* Si: silicon with 1 C, 1 O, 1 Si and 1 H added, structure a9f6d8: PBEsol energy referenced to the starting point -3.39 eV
* HfO2: monoclinic HfO2 with 2 Al and 2 H added, and 2 Hf and 1 O removed, in charge state +2, structure 479ea7: PBEsol energy referenced to the starting point 0.27 eV
* SiO2: α-quartz with 1 C and 2 H added, in charge state +2, structure 6273f7: PBEsol energy referenced to the starting point -2.76 eV